Computed values

At the PET-OMAD-S+D3(BJ) (machine-learned potential) level, ScAlWO₆ (#149) shows a volume of 10.5 Å³ per atom.
According to DFT-r2SCAN, W₃Ag (#71) has a volume of 16.2 Å³ per atom.
According to r2SCANh, BaCa₂P₂ (#164) (+1.5% [112̄0] uniaxial strain) has a volume of 31.1 Å³ per atom.
At the DFT-r2SCAN level, MgIrZn (#74) shows a volume of 15.6 Å³ per atom.